DFT results

Al substituting for Zr paired with an O vacancy at the 180° domain wall on (010) in polar orthorhombic (Pca2₁) ZrO2 (for a complex in the +1 charge state at (0, 0, 0) and (-0.25, -0.25, -0.25) of the nonpolar parent cell, 3-fold oxygen site, one complex per 54 Å² of Pbca-like wall, tetragonal distortion inverted, polar layers in registry) was studied in r²SCAN+rVV10 (remark: not checked against measurements; the defect partly reverses its neighbours; the defect changes its form as the wall passes; uncorrected for its images' field, which can attract the wall), where its size of its energy difference between the two domains equals 0.408 eV.
Within LDA on r²SCAN+rVV10 geometries, Mg in place of Hf at the 180° domain wall on (100) in polar orthorhombic (Pca21) HfO2 (with the tetragonal pattern kept and the polar layers in register, charge -2, defect at (0, 0, 0) of the non-polar parent's cell, one defect per 51 Å² of wall) (remark: not checked against measurements; uncorrected for its images' field, which can attract the wall) is found to have a size of its energy difference between the two domains of 0.005 eV.